When WF6 adsorbed on a full inhibitor layer of (dimethylamino)trimethylsilane (bound by SiMe3(NMe2) + H* → SiC3H9* + C2H7N; 2.8 per nm²) on amorphous SiO2 surface with an OH density of 4.1 nm⁻² (slab cell with a surface area of 1.45 nm²) is calculated with optB88-vdW//r²SCAN+rVV10 (remark: not checked against measurements; one patch of a glass that a learned potential made; the slab has a lower form), the molecular ΔE_ads (negative for binding) is -0.43 eV.

We ran r²SCAN+rVV10 on Mo(CO)6 adsorbed on a full inhibitor layer of CF3COOH (bound by CF3COOH → C2OF3* + O* + ½ H2; 3.4 per nm²) on bare W(110) surface (slab cell with a surface area of 1.48 nm²) (remark: not checked against measurements) and found that its molecular ΔE_ads (negative for binding) is -0.52 eV.

When bis(ethylbenzene)molybdenum adsorbed on bare Ru(0001) surface (slab cell with a surface area of 1.01 nm²) is calculated with r²SCAN+rVV10 (remark: a structure isn't fully relaxed; crowded by its periodic images; the adsorbed molecule has a nearly broken bond), the molecular ΔE_ads (negative for binding) is -3.41 eV.

When bis(cyclopentadienyl)ruthenium adsorbed on bare C54-TiSi2(001) (1.57 nm² cell) is calculated with optB88-vdW//r²SCAN+rVV10 (remark: not checked against measurements; includes a rearrangement of the surface; the adsorbed molecule has a nearly broken bond; the slab has a lower form), the molecular ΔE_ads (negative for binding) is -2.21 eV.

When Mo(CO)6 adsorbed on a full inhibitor layer of 1,3-dimethylimidazol-2-ylidene (bound by IMe → IMe*; 0.9 per nm²) on amorphous Al2O3 with 7.2 OH per nm² (1.11 nm² cell) is calculated with r²SCAN+rVV10 (remark: not checked against measurements; one patch of a glass that a learned potential made; the slab has a lower form), the molecular ΔE_ads (negative for binding) is -0.87 eV.

We ran rev-vdW-DF2//r²SCAN+rVV10 on tricarbonyl(2,3-dimethylbutadiene)ruthenium adsorbed on a full inhibitor layer of butylphosphonic acid (bound by BuPO3H2 → PC4H10O3* + ½ H2; 5.6 per nm²), less one molecule per cell, on pristine TiN(100) (slab cell with a surface area of 1.78 nm²) (remark: not checked against measurements; its electronic state is in doubt) and found that its molecular ΔE_ads (negative for binding) is -0.47 eV.

We ran optB88-vdW//r²SCAN+rVV10 on imidazole adsorbed on amorphous HfO2 surface with an OH density of 6.7 nm⁻² (slab cell with a surface area of 1.19 nm²) (remark: not checked against measurements; one patch of a glass that a learned potential made) and found that its molecular ΔE_ads (negative for binding) is -1.53 eV.

We ran HSE06-D3(BJ)//r²SCAN+rVV10 on bis(acetylacetonato)dioxomolybdenum adsorbed on β-Si3N4(0001) with 6.0 OH and 6.0 NH per nm² (1.50 nm² cell) (remark: not checked against measurements; the slab has a lower form) and found that its molecular ΔE_ads (negative for binding) is -1.47 eV.

We ran r²SCAN+rVV10 on H2 adsorbed on amorphous Ta2O5 with 4.7 OH per nm², carrying the product of MoCl5 → MoCl4* + Cl* (with one of the surface's O pulled off it and onto the Mo in the product's settled form) (1.27 nm² cell) (remark: not checked against measurements; one patch of a glass that a learned potential made; the precursor's own reaction is doubtful; the reference surface relaxed to a lower form; the slab has a lower form) and found that its molecular ΔE_ads (negative for binding) is -0.10 eV.

We ran r²SCAN+rVV10 on MoCl5 adsorbed on a full inhibitor layer of aniline (bound by aniline + OH* → C6H6N* + H2O; 2.7 per nm²) on amorphous MoO3 with 4.1 × 10¹⁴ OH/cm² (model of Mo native oxide) (slab cell with a surface area of 1.46 nm²) (remark: not checked against measurements; one patch of a glass that a learned potential made) and found that its molecular ΔE_ads (negative for binding) is -1.17 eV.

We ran r²SCAN+rVV10 on tricarbonyl(trimethylenemethane)ruthenium adsorbed on a full inhibitor layer of methanethiol (bound by MeSH → CH3S* + ½ H2; 6.1 per nm²), less one molecule per cell, on bare Cu(111) surface (slab cell with a surface area of 1.48 nm²) (remark: not checked against measurements) and found that its molecular ΔE_ads (negative for binding) is -0.82 eV.

When bis(ethylcyclopentadienyl)ruthenium adsorbed on a full inhibitor layer of ethanol (bound by EtOH + OH* → C2H5O* + H2O; 5.6 per nm²) on Cu2O(100) surface bearing 5.6 bridging OH groups per nm², representing the native oxide of copper (slab cell with a surface area of 1.43 nm²) is calculated with HSE06-D3(BJ)//r²SCAN+rVV10 (remark: not checked against measurements), the molecular ΔE_ads (negative for binding) is -0.60 eV.